With RPBE, we obtain for Pb3Si [P3m1] a density of states within about 0.2 eV of the Fermi level of 0.439 states/eV per atom.